Computed values

When Pt (111) on a Bi2O3 (−101) substrate is calculated with r²SCAN+rVV10, the interfacial separation is 2.11 Å.